Simulation summary

Q: What does ωB97X-D3(BJ) give for the gas-phase protolysis MnCp2 + N2H4 → Mn(NH2NH)Cp + CpH?
A: The r_Mn–N (new bond in product 1) is 1.90 angstrom, the BO_Mayer(Mn–N) of the new bond in product 1 is 0.95, the Mn Hirshfeld charge (first product) is 0.40 e, the r_H–C (new bond in product 2) is 1.11 angstrom and the H-C Mayer BO (bond formed, product 2) is 0.92.

Q: What does ωB97X-D3(BJ) give for gaseous Mn(iPr-amd)⁺ (sextet, cation of: (N,N'-diisopropylacetamidinato)manganese)?
A: The distance between the central Mn atom and a coordinating N atom is 1.982 angstrom and the N-Mn-N bond angle is 69 deg.